Calculated properties

| Crystal | Symmetry | Case | Theory | Remark | Result |
|---|---|---|---|---|---|
| lutetium oxyiodide (LuOI) | C2/m | - | r2SCAN+D4 | - | frequency of the lowest Γ-point optical mode 20 cm⁻¹; wavenumber of the highest vibrational mode at the Brillouin zone center with TO–LO splitting 563 cm⁻¹ |
| RaAl₄ | I4/mmm | - | DFT-r2SCAN | - | average volume per atom 25 Å3/atom |
| CsSbO2 | C2/c | - | DFT-HSE06 | - | calculated smallest direct gap 3.40 eV; calculated Eg (with SOC) 3.35 eV; density 4.81 g/cm^3; energy above the lowest-energy combination of other phases -37 meV per atom |
| K2NbO3(OH) | Cm | - | DFT-PBEsol | - | magnetic moment 0.0 μB/atom |
| RbNaSiO₃ | P2₁ | - | DFT-r2SCAN | - | formation energy per atom -2.5 eV per atom |
| MgHgSn | P4mm | - | DFT-r2SCAN | - | formation energy per atom -0.1 eV per atom |
| antimony(III) telluride (Sb₂Te₃) | P-3m1 | - | DFT-HSE06 | - | calculated smallest direct gap 0.48 eV |
| TlBa₂PbO₆ | R-3 | - | r2SCAN, for the best-conducting or the mean polarisation | - | energy of the lowest-lying plasmon mode for the most conducting or the mean polarization 23.13 eV |
| Ca₂ThAs₂Br₂ | R-3m | - | DFT-HSE06 | - | calculated smallest direct gap 1.88 eV |
| potassium hexachloromanganate(IV) (K₂MnCl₆) | Fm-3m | - | r2SCAN+rVV10 | - | magnetic moment 0.0 μB/atom |
| CoNiBeSi | R-3m | - | DFT-r2SCAN | - | average volume per atom 10 Å3/atom |
| CsLaGeTe₄ | P2₁ | - | the learned potential PET-MAD, at its own relaxed structure and not DFT's | - | mean atomic volume of the MLFF-optimized structure 40.15 Å3/atom; formation energy from a machine learning potential at its own optimized geometries -1.090 eV per atom; machine-learned force field energy above the hull of competing phases at MLFF-optimised geometries 3 meV per atom |
| yttrium metaborate (YB₃O₆) | Pbcn | - | r2SCAN+rVV10 | - | magnetic moment 0.0 μB/atom |
| MgBAsO₄ | Pnma | - | DFT-HSE06 | - | formation energy per atom -2.1 eV per atom |
| CsNbMoO₆ | Imma | - | DFT-HSE06 | - | calculated bandgap 3.5 eV |
| La₄Ac₂B₂N₇ | C2/m | - | DFT-PBEsol | - | density 7.87 g/cm^3; density of states at the Fermi level 0.09 per eV per atom |
| AgHg₄Te₄I | Cm | - | HSE06+D3 | - | calculated bandgap 0.8 eV |
| SrBiI | I4/mmm | anion: I | r2SCAN+rVV10 | - | reaction energy for hydrolysis to HI 0.64 eV per H₂O |
| Li3Ba | P-3m1 | - | DFT-r2SCAN | - | density 1.94 g/cm^3; energy above the lowest-energy combination of other phases 28 meV per atom; atomization energy per atom 1.67 eV per atom; density of states at the Fermi level 0.58 per eV per atom |
| CsSn₅ | P6/mmm | - | r2SCAN+rVV10 | - | magnetic moment 0.0 μB/atom |
| NaCaYSe₃ | Imm2 | start: r²SCAN | GW (G₀W₀@r2SCAN) | - | calculated bandgap 3.3 eV |
| arsenopyrite iron sulfarsenide | - | - | DFT-r2SCAN | - | εs 30 |
| Ba₅Hf₅Ge₂S₁₉ | P2₁ | - | r2SCAN+rVV10 | - | formation energy per atom -1.8 eV per atom |
| Ni2GaSi3 | P-4m2 | - | DFT-r2SCAN | - | magnetic moment 0.0 μB/atom |
| Ba2Tl3Ga | P3m1 | - | DFT-r2SCAN | - | calculated bandgap 0.0 eV |
| NiAs-type ScTe | P63/mmc | - | phonons alone in PBEsol, at 300 K | - | electron MFP at 300 K 4.1 nm |
| Cu₄HfS₃ | P-43m | - | DFT-HSE06 | - | average volume per atom 16 Å3/atom |
| K₄Au₂O | I4/mmm | - | r2SCAN, quasi-harmonic to first order | - | direction-averaged linear expansion coefficient αL(300 K) computed with the r2SCAN functional 31.1 ppm/K; r2SCAN-calculated mean Grüneisen constant at 300 K 1.20; αV BT (300 K, r²SCAN) 1.50 MPa/K |
| Th2O3Te | P4/nmm | - | DFT-r2SCAN | - | density 9.05 g/cm^3; energy above the lowest-energy combination of other phases 0 meV per atom; atomization energy per atom 7.32 eV per atom |
| YbBe₂Si₂ | C2/m | - | DFT-r2SCAN | - | phonon-limited resistivity at 300 K along the most conductive direction (r2SCAN) 16.84 μΩ-cm; ρ_max/ρ_min over crystal directions in r2SCAN 1.64; resistivity due to phonon scattering at 77 K, calculated with Ziman's formula 2.39 μΩ-cm; temperature coefficient of the phonon-limited resistivity at 300 K in r2SCAN 0.413 % per K |
| LiCuF₄ | Cmmm | - | DFT-HSE06 | - | magnetic moment 0.0 μB/atom |
| CuAl₂Ge₂As₅ | C2 | gap: HSE06, wavelength: 589, thickness: 500 | r2SCAN+rVV10 with independent particles and HSE06's gap, where absorption reaches 1 per μm | by direct transitions alone, 0.20 eV above the indirect gap | optical absorption edge taken at α = 1 μm⁻¹ 1.41 eV |